CsAsSeS5 (Pnma) / r2SCAN+rVV10 / magnetization M: 0.00 μB per atom
CrB-type ThCo / r²SCAN / magnetization M: 0.00 μB per atom
Co7 Si4 Ti4 (No. 15) / r²SCAN / magnetization M: 0.33 μB per atom
In1 Pt1 (No. 191) / r²SCAN / magnetization M: 0.00 μB per atom
B6 Hf3 Ta1 Tl2 (No. 156) / r²SCAN / magnetization M: 0.00 μB per atom
O25 Ti12 (No. 12) / r²SCAN (remark: the magnetic order is undecided) / magnetization M: 0.03 μB per atom
B2 Ba2 O5 (No. 2) / r²SCAN / magnetization M: 0.00 μB per atom
C1 Ge2 Sc4 (No. 139) / GGA-PBEsol / magnetization M: 0.00 μB per atom
Mn1 O4 Pb1 (No. 60) / r2SCAN+U (remark: the magnetic order is undecided) / magnetization M: 0.50 μB per atom
Ir1 Mg1 Os1 V1 (No. 99) / r²SCAN (remark: the magnetic order is undecided) / magnetization M: 0.00 μB per atom
C5 Ca3 Hf5 O3 (No. 123) / r²SCAN / magnetization M: 0.00 μB per atom
Fe15Rh8B6 (Fm-3m) / r²SCAN / magnetization M: 1.61 μB per atom
Sc4Al2O9 (P21/c) / GGA-PBEsol / magnetization M: 0.00 μB per atom
Al7O9 (C2/m) / r²SCAN / magnetization M: 0.00 μB per atom
strontium chlorapatite (Sr5(PO4)3Cl) / r²SCAN / magnetization M: 0.00 μB per atom
Mo15 Se19 (No. 176) / r²SCAN / magnetization M: 0.00 μB per atom